## BiO3Ru (space group R3c)
GGA-PBEsol results
enthalpy of formation: -1.04 eV atom⁻¹